Calculated properties

r²SCAN + SOC predicts that holes in K2B2S7 [C2/c] has a thermopower S with 1e+18 carriers/cm³ at room temperature of 611 μV/K, a thermopower S with 1e+19 carriers/cm³ at room temperature of 414 μV/K, a thermopower S with 1e+20 carriers/cm³ at room temperature of 222 μV/K and a thermopower S with 1e+21 carriers/cm³ at room temperature of 71 μV/K.